Computed values

Within r2SCAN+rVV10, Cl adatom on a bare NiO(100) slab (0.73 adsorbates per nm²) (remark: no Hubbard U) is found to have a deformation energy of the surface of 0.70 eV, an interaction energy of the deformed adsorbate and surface of -3.03 eV, a nonlocal dispersion term of the adsorption energy of -0.14 eV, a zero-point energy change on adsorption of 0.02 eV and a highest harmonic wavenumber of the adsorbate of 315 cm-1. atomic N adsorbed on TiN(111), with a full layer of O in the places of the next N, and H on one O in three (coverage 1.08 per nm²) was studied in r2SCAN+rVV10 (remark: an idealized termination; a bond of the surface opens), where its deformation energy of the surface equals 3.24 eV, its interaction energy of the deformed adsorbate and surface equals -8.53 eV, its nonlocal dispersion term of the adsorption energy equals 0.05 eV, its zero-point energy change on adsorption equals 0.10 eV and its highest harmonic wavenumber of the adsorbate equals 745 cm-1. Within r2SCAN+rVV10, CoCp(CO)2 adsorbed on bare anatase TiO2(101) (non-dissociative adsorption, θ = 0.86 nm⁻²) is found to have a deformation energy of the surface of 0.08 eV, a deformation energy of the adsorbate of 0.02 eV, an interaction energy of the deformed adsorbate and surface of -1.08 eV and a nonlocal dispersion term of the adsorption energy of -0.47 eV. Within r2SCAN+rVV10, SiH3(NMe2) adsorbed on Si(111), with one Cl on each top Si atom (non-dissociative adsorption, θ = 0.87 nm⁻²) is found to have a deformation energy of the surface of 0.00 eV, a deformation energy of the adsorbate of 0.00 eV, an interaction energy of the deformed adsorbate and surface of -0.34 eV and a nonlocal dispersion term of the adsorption energy of -0.23 eV. Within r2SCAN+rVV10, CpH adsorbed on Ru(0001), with a full layer of H in fcc hollows (non-dissociative adsorption, θ = 0.99 nm⁻²) is found to have a deformation energy of the surface of 0.00 eV, a deformation energy of the adsorbate of 0.00 eV, an interaction energy of the deformed adsorbate and surface of -0.53 eV and a nonlocal dispersion term of the adsorption energy of -0.37 eV. Within r2SCAN+rVV10, RuCpEt(CO)2 adsorbed on bare monoclinic WO3(001) (non-dissociative adsorption, θ = 0.92 nm⁻²) is found to have a deformation energy of the surface of 0.14 eV, a deformation energy of the adsorbate of 0.06 eV, an interaction energy of the deformed adsorbate and surface of -1.30 eV and a nonlocal dispersion term of the adsorption energy of -0.56 eV. Within r2SCAN+rVV10, SiMe3Cl adsorbed on fluorinated β-Ga2O3(010), with 2.9 terminal F and 8.7 bridging F per nm² (non-dissociative adsorption, θ = 0.73 nm⁻²) (remark: the surface is metastable, as it has a lower form; at best metastable, as a reacted form is lower in r2SCAN+rVV10) is found to have a deformation energy of the surface of 0.38 eV, a deformation energy of the adsorbate of 0.10 eV, an interaction energy of the deformed adsorbate and surface of -1.54 eV and a nonlocal dispersion term of the adsorption energy of -0.39 eV. Within r2SCAN+rVV10, hexafluoroacetylacetone (enol) adsorbed on dried amorphous SiO2, with strained, exposed Si and 1.4 free OH per nm² (non-dissociative adsorption, θ = 0.69 nm⁻²) (remark: one small patch, and a learned potential made the glass; the surface is metastable, as it has a lower form; at best metastable, as a reacted form is lower in r2SCAN+rVV10) is found to have a deformation energy of the surface of 0.03 eV, a deformation energy of the adsorbate of 0.03 eV, an interaction energy of the deformed adsorbate and surface of -0.99 eV and a nonlocal dispersion term of the adsorption energy of -0.56 eV. SiH2Cl2 adsorbed on the hydroxylated α-Al2O3 (0001) surface (15.3 bridging OH nm⁻²) (non-dissociative adsorption, θ = 0.73 nm⁻²) was studied in r2SCAN+rVV10 (remark: a bond of the surface opens), where its deformation energy of the surface equals 1.17 eV, its deformation energy of the adsorbate equals 3.02 eV, its interaction energy of the deformed adsorbate and surface equals -4.76 eV, its nonlocal dispersion term of the adsorption energy equals -0.33 eV, its zero-point energy change on adsorption equals 0.06 eV and its highest harmonic wavenumber of the adsorbate equals 2269 cm-1. GaEt3 adsorbed on Mo(110), with half a layer of O in threefold hollows (2×1) (coverage 0.89 per nm², intact) was studied in r2SCAN+rVV10 (remark: at best metastable, as a reacted form is lower in r2SCAN+rVV10), where its deformation energy of the surface equals 0.06 eV, its deformation energy of the adsorbate equals 0.23 eV, its interaction energy of the deformed adsorbate and surface equals -1.59 eV and its nonlocal dispersion term of the adsorption energy equals -0.76 eV. Ta(NMe2)5 adsorbed on bare bixbyite Y2O3(111) (non-dissociative adsorption, θ = 0.52 nm⁻²) was studied in r2SCAN+rVV10, where its deformation energy of the surface equals 1.11 eV, its deformation energy of the adsorbate equals 3.11 eV, its interaction energy of the deformed adsorbate and surface equals -6.54 eV and its nonlocal dispersion term of the adsorption energy equals -1.07 eV. Within r2SCAN+rVV10, (3-aminopropyl)triethoxysilane adsorbed on β-Si3N4(0001) with 6.0 F and 6.0 NH per nm² (non-dissociative adsorption, θ = 0.67 nm⁻²) is found to have a deformation energy of the surface of 0.03 eV, a deformation energy of the adsorbate of 0.08 eV, an interaction energy of the deformed adsorbate and surface of -1.07 eV and a nonlocal dispersion term of the adsorption energy of -0.61 eV. Within r2SCAN+rVV10, NH3 adsorbed on hydroxylated rutile SnO2(110), with 4.7 terminal OH and 4.7 bridging OH per nm² (coverage 0.78 per nm², intact) (remark: at best metastable, as a reacted form is lower in r2SCAN+rVV10) is found to have a deformation energy of the surface of 0.17 eV, a deformation energy of the adsorbate of 0.00 eV, an interaction energy of the deformed adsorbate and surface of -0.76 eV, a nonlocal dispersion term of the adsorption energy of -0.12 eV, a zero-point energy change on adsorption of 0.09 eV and a highest harmonic wavenumber of the adsorbate of 3599 cm-1. Within r2SCAN+rVV10, Mo(NtBu)2(NMe2)2 adsorbed on bare Cu2O(111) (non-dissociative adsorption, θ = 0.81 nm⁻²) is found to have a deformation energy of the surface of 1.14 eV, a deformation energy of the adsorbate of 2.24 eV, an interaction energy of the deformed adsorbate and surface of -6.92 eV and a nonlocal dispersion term of the adsorption energy of -1.22 eV. Within r2SCAN+rVV10, tBuNH2 adsorbed on bare cubic TaN(100), distorted (non-dissociative adsorption, θ = 0.65 nm⁻²) (remark: the thin slab distorts; the surface is metastable, as it has a lower form) is found to have a deformation energy of the surface of 0.13 eV, a deformation energy of the adsorbate of 0.07 eV, an interaction energy of the deformed adsorbate and surface of -1.86 eV and a nonlocal dispersion term of the adsorption energy of -0.48 eV. H2 adsorbed on bare Co(0001) (coverage 1.19 per nm², intact) was studied in r2SCAN+rVV10 (remark: partly dissociated, with a bond stretched by over 18%; at best metastable, as a reacted form is lower in r2SCAN+rVV10), where its deformation energy of the surface equals 0.06 eV, its deformation energy of the adsorbate equals 0.26 eV, its interaction energy of the deformed adsorbate and surface equals -0.65 eV, its nonlocal dispersion term of the adsorption energy equals -0.07 eV, its zero-point energy change on adsorption equals 0.08 eV and its highest harmonic wavenumber of the adsorbate equals 2583 cm-1. Within r2SCAN+rVV10, dicobalt hexacarbonyl tert-butylacetylene adsorbed on Ge(100)-(2×1), with one H on each dimer atom (non-dissociative adsorption, θ = 0.78 nm⁻²) is found to have a deformation energy of the surface of 0.01 eV, a deformation energy of the adsorbate of 0.01 eV, an interaction energy of the deformed adsorbate and surface of -0.65 eV and a nonlocal dispersion term of the adsorption energy of -0.54 eV. SiMe3F adsorbed on bare Ir(111) (coverage 0.98 per nm², intact) was studied in r2SCAN+rVV10, where its deformation energy of the surface equals 0.00 eV, its deformation energy of the adsorbate equals 0.02 eV, its interaction energy of the deformed adsorbate and surface equals -0.59 eV and its nonlocal dispersion term of the adsorption energy equals -0.41 eV. CH3F on clean RuAl(110) (non-dissociative adsorption, θ = 1.00 nm⁻²) was studied in r2SCAN+rVV10, where its deformation energy of the surface equals 0.02 eV, its deformation energy of the adsorbate equals 0.01 eV, its interaction energy of the deformed adsorbate and surface equals -0.42 eV, its nonlocal dispersion term of the adsorption energy equals -0.16 eV, its zero-point energy change on adsorption equals 0.03 eV and its highest harmonic wavenumber of the adsorbate equals 3141 cm-1. Within r2SCAN+rVV10, H2S adsorbed on bare ZrN(100) (coverage 0.73 per nm², intact) (remark: the program warned about an electronic state; at best metastable, as a reacted form is lower in r2SCAN+rVV10) is found to have a deformation energy of the surface of 0.03 eV, a deformation energy of the adsorbate of 0.00 eV, an interaction energy of the deformed adsorbate and surface of -0.70 eV, a nonlocal dispersion term of the adsorption energy of -0.19 eV, a zero-point energy change on adsorption of 0.04 eV and a highest harmonic wavenumber of the adsorbate of 2572 cm-1. Within r2SCAN+rVV10, HfCl4 adsorbed on single-layer MoS2 without a substrate (non-dissociative adsorption, θ = 0.72 nm⁻²) is found to have a deformation energy of the surface of 0.00 eV, a deformation energy of the adsorbate of 0.01 eV, an interaction energy of the deformed adsorbate and surface of -0.45 eV, a nonlocal dispersion term of the adsorption energy of -0.34 eV, a zero-point energy change on adsorption of 0.01 eV and a highest harmonic wavenumber of the adsorbate of 396 cm-1. Within r2SCAN+rVV10, N2 adsorbed on the hydroxylated (10-10) surface of wurtzite ZnO carrying 3.0 terminal OH, 3.0 bridging OH and 3.0 H2O per nm² (non-dissociative adsorption, θ = 0.75 nm⁻²) is found to have a deformation energy of the surface of 0.00 eV, a deformation energy of the adsorbate of 0.00 eV, an interaction energy of the deformed adsorbate and surface of -0.18 eV, a nonlocal dispersion term of the adsorption energy of -0.11 eV, a zero-point energy change on adsorption of 0.01 eV and a highest harmonic wavenumber of the adsorbate of 2423 cm-1. atomic O adsorbed on 4H-SiC(0001), with one H on each top Si atom (1.02 adsorbates per nm²) was studied in r2SCAN+rVV10 (remark: at best metastable, as a reacted form is lower in r2SCAN+rVV10; a bond of the surface opens), where its deformation energy of the surface equals 2.68 eV, its interaction energy of the deformed adsorbate and surface equals -5.97 eV, its nonlocal dispersion term of the adsorption energy equals -0.09 eV, its zero-point energy change on adsorption equals 0.10 eV and its highest harmonic wavenumber of the adsorbate equals 1060 cm-1. Within r2SCAN+rVV10, Ge(NMe2)4 adsorbed on bare Cu(111) (non-dissociative adsorption, θ = 1.14 nm⁻²) is found to have a deformation energy of the surface of 0.22 eV, a deformation energy of the adsorbate of 0.63 eV, an interaction energy of the deformed adsorbate and surface of -1.98 eV and a nonlocal dispersion term of the adsorption energy of -0.99 eV.